DFT results

According to transition-state theory on optB88-vdW//r²SCAN+rVV10, the reaction MoO2Cl2 → MoO2Cl* + Cl* at a full inhibitor layer of butylphosphonic acid (bound by BuPO3H2 → PC4H10O3* + ½ H2; 5.6 per nm²) on clean TiN(100) surface (in-plane cell area 1.78 nm², pressure of the gas 10 Pa) (remark: not checked against measurements; from a constrained structure, not a true saddle; its electronic state is in doubt; with estimated vibrations) has a log10 of the rate constant of the reaction from the adsorbed state in s⁻¹ (400 °C) of -37.3.
According to transition-state theory on rev-vdW-DF2//r²SCAN+rVV10, the reaction AlMe2(OiPr) → AlMe(OiPr)* + Me* (AlMe2(OiPr) = isopropoxodimethylaluminium) at a full inhibitor layer of acetic acid (bound by AcOH → C2H3O2* + ½ H2; 7.6 per nm²) on clean Ru(0001) (in-plane cell area 1.57 nm², pressure of the gas 10 Pa) (remark: not checked against measurements; from a constrained structure, not a true saddle; with estimated vibrations) has a log10 of the rate constant of the reaction from the adsorbed state in s⁻¹ (250 °C) of -30.6.
According to transition-state theory on rev-vdW-DF2//r²SCAN+rVV10, the reaction HfCp2Me2 → Hf(C5H5)2Me* + Me* (HfCp2Me2 = bis(cyclopentadienyl)dimethylhafnium) at a full inhibitor layer of butylphosphonic acid (bound by BuPO3H2 → PC4H10O3* + ½ H2; 5.4 per nm²), less one molecule per cell, on clean W(110) (in-plane cell area 1.48 nm², pressure of the gas 10 Pa) (remark: not checked against measurements; from a constrained structure, not a true saddle; its electronic state is in doubt; the inhibitors move aside, over an unknown barrier; the reference layer relaxed to a lower form; with estimated vibrations) has a log10 of the rate constant of the reaction from the adsorbed state in s⁻¹ (250 °C) of -47.3.
At the transition-state theory on rev-vdW-DF2//r²SCAN+rVV10 level, the reaction MoOF4 → MoOF3* + F* at a full inhibitor layer of bis(dimethylamino)dimethylsilane (bound by SiMe2(NMe2)2 + H* → SiC4H12N* + C2H7N; 1.8 per nm²) on amorphous Al2O3 with 7.2 OH per nm² (1.11 nm² cell, gas at 10 Pa) (remark: not checked against measurements; from a constrained structure, not a true saddle; one patch of a glass that a learned potential made; the slab has a lower form; the top may be a constrained point on the way into the layer; with estimated vibrations) shows a log10 of the rate constant of the reaction from the adsorbed state in s⁻¹ (400 °C) of 5.5.
According to transition-state theory on optB88-vdW//r²SCAN+rVV10, the reaction O-H* + Hf(MeCp)2Me(OMe) → O-Hf(MeCp)2Me* + MeOH (Hf(MeCp)2Me(OMe) = methoxo(methyl)bis(methylcyclopentadienyl)hafnium) on β-Si₃N₄(0001) surface terminated with 6.0 OH nm⁻² and 6.0 NH nm⁻² (in-plane cell area 1.50 nm², pressure of the gas 10 Pa) (remark: r2SCAN+rVV10 missed its lab check on sticking probabilities; the slab has a lower form) has a log10 of the rate constant of the reaction from the adsorbed state in s⁻¹ (250 °C) of 3.4.
At the transition-state theory on ωB97M-V//r²SCAN+rVV10 level, the reaction O-H* + HfCpCl3 → O-HfCl3* + CpH (HfCpCl3 = trichloro(cyclopentadienyl)hafnium) at a full inhibitor layer of bis(dimethylamino)dimethylsilane (bound by SiMe2(NMe2)2 + H* → SiC4H12N* + C2H7N; 1.7 per nm²) on a-HfO₂ with a surface OH coverage of 6.7 per nm² (in-plane cell area 1.19 nm², pressure of the gas 10 Pa) (remark: not checked against measurements; one patch of a glass that a learned potential made; with estimated vibrations) shows a log10 of the rate constant of the reaction from the adsorbed state in s⁻¹ (250 °C) of 0.6.
At the transition-state theory on ωB97M-V//r²SCAN+rVV10 level, the reaction O-[C3H9Si]* + MoOF4 → O-MoOF3* + [C3H9Si]F at a full inhibitor layer of (dimethylamino)trimethylsilane (bound by SiMe3(NMe2) + H* → SiC3H9* + C2H7N; 2.8 per nm²), less one molecule per cell, on amorphous SiO2 with 4.1 OH per nm² (1.45 nm² cell, gas at 10 Pa) (remark: not checked against measurements; one patch of a glass that a learned potential made; the slab has a lower form; with estimated vibrations) shows a log10 of the rate constant of the reaction from the adsorbed state in s⁻¹ (400 °C) of 1.4.
At the transition-state theory on ωB97M-V//r²SCAN+rVV10 level, the reaction [C6H5N]H* + HfCl4 → [C6H5N]HfCl3* + HCl at a full inhibitor layer of aniline (bound by aniline + OH* → C6H6N* + H2O; 2.3 per nm²) on hydroxylated m-ZrO₂(1̄11) with 4.5 × 10¹⁴ bridging OH/cm² (in-plane cell area 1.33 nm², pressure of the gas 10 Pa) (remark: not checked against measurements; a higher saddle may lie on the way; from a constrained structure, not a true saddle; the true top may be higher; with estimated vibrations) shows a log10 of the rate constant of the reaction from the adsorbed state in s⁻¹ (250 °C) of -1.1.
According to transition-state theory on rev-vdW-DF2//r²SCAN+rVV10, the reaction Mo(NtBu)2(NMe2)2 → Mo(NtBu)(NMe2)2* + NtBu* (Mo(NtBu)2(NMe2)2 = bis(tert-butylimido)bis(dimethylamido)molybdenum) at a full inhibitor layer of trimethoxy(propyl)silane (bound by Si(nPr)(OMe)3 → SiC5H13O2* + CH2O* + ½ H2; 2.0 per nm²), less one molecule per cell, on clean Mo(110) (in-plane cell area 1.54 nm², pressure of the gas 10 Pa) (remark: not checked against measurements; a structure isn't fully relaxed; from a constrained structure, not a true saddle; the inhibitors move aside, over an unknown barrier; the top may be a constrained point on the way into the layer; with estimated vibrations) has a log10 of the rate constant of the reaction from the adsorbed state in s⁻¹ (250 °C) of -29.9.